Calculated properties

Calculations on the (110) surface of ZnIn2SnAs4 (I-42m) (ending in As over 2 In, from the bulk band edges) with r²SCAN+rVV10 yield an ionization potential of 4.99 eV.